[DD-r²SCANH] MgZnS2 (I-42d, No. 122): theoretical widest gap near the Fermi level = 4.777 eV, theoretical gap between filled and empty levels = 4.777 eV
[r2SCAN] In6AlP7 (Cm, No. 8), neutral indium vacancy (V_In) (site 3 of 3), 28-atom simulation cell: theoretical widest gap near the Fermi level = 0.997 eV, theoretical gap between filled and empty levels = 0.000 eV
[HSE06] Cd6S2SeTe3 (P3m1), neutral Te-on-S antisite (site 2 of 2), 36-atom cell: theoretical widest gap near the Fermi level = 1.058 eV, theoretical gap between filled and empty levels = 1.058 eV
[HSE06] MnSeO4 (Pnma, No. 62), nitrogen at the oxygen position (N_O) (2-fold site), dopant: N, 3.12% (remark: not the ground state): theoretical widest gap near the Fermi level = 2.036 eV, theoretical gap between filled and empty levels = 2.036 eV, net spin moment of the cell = 39 μB, largest spin moment on one atom = 4.413 μB
[HSE06+D3] TaAt4 (C2/m, No. 12): theoretical widest gap near the Fermi level = 0.735 eV, theoretical gap between filled and empty levels = 0.735 eV
[r2SCAN] MgPbSSe (P2/m, No. 10): theoretical widest gap near the Fermi level = 1.026 eV, theoretical gap between filled and empty levels = 1.026 eV
[HSE06] Ga3AlN3P (Pm, No. 6), silicon at the gallium position (Si_Ga) (site 1 of 3), on 1 of 12 sublattice sites: theoretical widest gap near the Fermi level = 0.680 eV, theoretical gap between filled and empty levels = 0.000 eV
[HSE06+SOC] Cs2LiCrI6 (P-3m1, No. 164), selenium at the iodine position (Se_I), on 1 of 18 sublattice sites (remark: doubtful): theoretical widest gap near the Fermi level = 1.360 eV, theoretical gap between filled and empty levels = 1.360 eV, net spin moment of the cell = 8.057 μB, largest spin moment on one atom = 3.259 μB, largest orbital moment on one atom, in size = 0.090 μB
[N12] YCu2BiO2Se2 (P4mm, No. 99), sulfur at the selenium position (S_Se) (site 1 of 2), on 1 of 8 sublattice sites: theoretical widest gap near the Fermi level = 0.719 eV, theoretical gap between filled and empty levels = 0.719 eV
[PBEsol] MgCd4Zn3S8 (Cm, No. 8): theoretical widest gap near the Fermi level = 1.462 eV, theoretical gap between filled and empty levels = 1.462 eV
[HISS] In4Ga3P6As (Cm, No. 8): theoretical widest gap near the Fermi level = 1.413 eV, theoretical gap between filled and empty levels = 1.413 eV
[r²SCANh+SOC] Ga6AlAs4Sb3 (P1, No. 1), phosphorus at the arsenic position (P_As) (site 2 of 4), on 1 of 8 sublattice sites: theoretical widest gap near the Fermi level = 1.140 eV, theoretical gap between filled and empty levels = 1.140 eV
[RS-DDH] tavorite LiNiSO4F: theoretical widest gap near the Fermi level = 7.046 eV, theoretical gap between filled and empty levels = 7.046 eV, largest spin moment on one atom = 1.788 μB
[PBE0] Mg2SiO4 (Cmc2_1, No. 36), cobalt at the magnesium position (Co_Mg) (6-fold site), dopant: Co, 5%: theoretical widest gap near the Fermi level = 5.533 eV, theoretical gap between filled and empty levels = 5.533 eV, net spin moment of the cell = 3 μB, largest spin moment on one atom = 2.685 μB [measured: undoped Mg2SiO4 (forsterite, Pnma): optical gap = 7.5 eV (single crystal, onset of absorption, possibly excitonic, band gap may be higher, optical transmission)]
[evGW0@r²SCAN] TlFeF6 (R-3, No. 148), neutral interstitial fluorine (F_i), 32-atom simulation cell (remark: doubtful): theoretical widest gap near the Fermi level = 3.586 eV
[CAM-B3LYP] chalcopyrite CdSiSb2, vanadium at the silicon position, on 1 of 8 sublattice sites (remark: doubtful): theoretical widest gap near the Fermi level = 2.378 eV, net spin moment of the cell = 1 μB